With rev-vdW-DF2, we obtain for Hf5C4O (R-3m) (-3% uniaxial strain along [11-20]) a mean density of states in a window of roughly ±0.2 eV centred on E_F of 0.281 states/eV per atom.

With DFT (PBEsol), we obtain for CsIrF6 (R-3m, no. 166) a cell volume per atom of 18.3 Å³/atom.

With AM05+SOC, we obtain for Mo4Cr (I4/m, no. 87) a mean density of states in a window of roughly ±0.2 eV centred on E_F of 0.694 states/eV per atom.

With HSE06 hybrid DFT, we obtain for AuCu3-type NpGa3 a cell volume per atom of 19.3 Å³/atom.

With HSE06 hybrid DFT, we obtain for CaMnZnF6 (P312, no. 149) a cell volume per atom of 13.7 Å³/atom.

With MGGAC, we obtain for Sr2BiSbO4BrCl (Pm, no. 6) (at 2 GPa) a theoretical minimum direct band gap of 4.551 eV.

With r2SCAN meta-GGA, we obtain for MnFeGe2 (P4/mmm, no. 123) (-1.5% biaxial strain in the (100) plane) (remark: doubtful: this method may have relaxed the cell to another structure than the given one) a mean density of states in a window of roughly ±0.2 eV centred on E_F of 0.575 states/eV per atom, a mean Fermi velocity ⟨v_F⟩ of 4.627 10⁵ m/s, a spin polarization near the Fermi level of -25.59 %, a largest atomic spin magnetic moment of 3.783 Bohr magnetons and a direction-averaged in-plane stress σ_ip (positive for tension) of 3.221 GPa.

With DFT (PBEsol), we obtain for CoAu3In3Sn (Pmm2) (spins alternating (001) planes) a mean density of states in a window of roughly ±0.4 eV centred on E_F of 0.557 states/eV per atom, a largest atomic spin magnetic moment of 0.782 Bohr magnetons and an energy relative to the ferromagnetically initialized state of 8.12 meV per Co atom.